AlInSe$_{3}$ in Cmc2$_{1}$ by r2SCAN+rVV10 and r2SCAN → elastic constant (C44) 3.3 GPa, elastic constant (C55) 24.7 GPa, elastic constant (C66) 12.9 GPa